First-principles data

## LiMnAs (P4/nmm), (100) surface, 5.7 Å film
DFT (PBEsol) results
remark: not the ground state
mean density of states in a window of roughly ±0.2 eV centred on E_F: 0.532 states/eV per atom
spin polarization P close to the Fermi level: 11.91 %
largest atomic spin magnetic moment: 2.841 μB

## Sn4GeSeTe4 (R3m), (11-20) surface, 8.8 Å film
DFT (LDA) results
remark: doubtful: it includes the strain energy of another functional's geometry
surface energy γ: 0.4 J m⁻²

## PbSnS2 (Amm2), (010)-oriented surface, 6.1 Å thick film
DFT (r2SCAN) results
CBM depth below vacuum: 3.9 eV

## mercuric sulfate (HgSO4), Au_Hg in a sheet, 1/4 substitution
revPBE+D3(BJ) results
CBM depth below vacuum: 6.4 eV

## GeSe2 (I-42d), (110) surface, 15.0 Å film
DFT (PBE) results
E_vac − E_VBM: 6.1 eV

## AgGaTe2 (I-42d)
PBE0 results
calculated maximum bandgap in the neighbourhood of the Fermi energy: 1.927 eV
calculated energy gap between occupied and unoccupied states: 1.927 eV
lab value: band gap = 1.32 eV (chalcopyrite, 298 K, direct)

## ordered CdS0.75Se0.25 (P3m1), (11-20)-oriented surface, 4.2 Å thick film
AM05 results
remark: doubtful: it includes the strain energy of another functional's geometry
surface energy γ: 0.3 J m⁻²

## Zr2Ir (I4/mcm), (101)-oriented surface, 4.3 Å thick film
DFT (r2SCAN) results
surface energy γ: 1.8 J m⁻²

## ordered W0.5Mo0.5Se2 (Pmmn)
optB88-vdW results
remark: doubtful
m_e*: 0.72 m₀

## Hf2CN (P-3m1)
DFT (PBE) results
mean density of states in a window of roughly ±0.4 eV centred on E_F: 0.280 states/eV per atom

## ordered HfSnS1.5Te1.5Se (Pm)
r2SCAN+D3(BJ) results
ρ: 6.199 g/cm3
average nearest-neighbor distance ⟨d_NN⟩: 2.641 Å
a: 6.762 Å
unit-cell edge length b: 3.742 Å
c-axis length: 13.05 Å
lattice angle β of the conventional cell: 92.93 °

## KCuMnS2 (I-4m2)
MACE-MPA-0 (machine-learned potential) results
formation energy: -0.7 eV atom⁻¹

## YScInN3 (I4mm), (110)-oriented surface, 9.4 Å thick film
DFT (LDA) results
remark: doubtful: it includes the strain energy of another functional's geometry
surface energy γ: 1.2 J m⁻²

## gallium phosphide (GaP) (R-3m), (0001)-oriented surface, 12.9 Å thick film
PBEsol+SOC results
vacuum work function: 4.5 eV
lab value: GaP (F-43m): work function = 4.8 eV

## Nb4CN2 (I-4m2), O_N (site 2 of 2), 1/10 substitution
DFT (PBEsol) results
mean density of states in a window of roughly ±0.4 eV centred on E_F: 0.443 states/eV per atom

## ordered PtNiGe0.75Si1.25 (Pm), Co_Ni (next to 4 Pt and 6 Si), 1/8 substitution
DFT (PBEsol) results
a: 5.369 Å
unit-cell edge length b: 3.503 Å
c-axis length: 11.77 Å
mean distance between the dopant and its 10 nearest neighbours: 2.547 Å
ΔV/V (per-atom volumes): -0.293 %

## ThCu2Si2 (I4/mmm), Sr_Th, 1/5 substitution
DFT (PBEsol) results
mean density of states in a window of roughly ±0.4 eV centred on E_F: 0.268 states/eV per atom

## Cu2Sb (P4/nmm)
DFT (PBE) results
a: 4.035 Å
c-axis length: 6.150 Å
ρ: 8.255 g/cm3
average nearest-neighbor distance ⟨d_NN⟩: 2.620 Å
closest atom–atom distance: 2.598 Å
lab value: a = 3.99, c = 6.09 Å (Cu2Sb type), density = 8.42 g/cm³ (cuprostibite, calculated from cell, natural mineral, X-ray)

## silver carbonate (Ag2CO3) (P21/m), (001)-oriented surface, 14.8 Å thick film
DFT (PBE) results
E_vac − E_VBM: 6.2 eV

## ordered PbS0.6Se0.4 (R-3m), (11-20)-oriented surface, 6.3 Å thick film
DFT (r2SCAN) results
surface energy γ: 0.6 J m⁻²

## MgZnO2 (R-3m), neutral Zn vacancy, 28-atom cell, from the pure elements
DFT (PBEsol) results
defect formation enthalpy ΔH_f: 4.9 eV

## ZrTa6C7 (C2/m), N_C (site 4 of 4), 1/21 substitution
DFT (PBE) results
a: 5.513 Å
unit-cell edge length b: 3.183 Å
c-axis length: 18.29 Å
mean distance between the dopant and its 6 nearest neighbours: 2.302 Å
ΔV/V (per-atom volumes): -0.224 %

## RbMg4YSb4 (P2/m)
DFT (PBEsol) results
a: 7.638 Å
unit-cell edge length b: 4.665 Å
c-axis length: 8.187 Å
ρ: 4.319 g/cm3
average nearest-neighbor distance ⟨d_NN⟩: 2.912 Å
mean separation ⟨d⟩ between yttrium and its 6 closest neighbors: 3.213 Å

## LaCu2Si2 (I4/mmm), Ge substituting for Si, 1 in 10
DFT (PBEsol) results
energy of substitution: 0.1 eV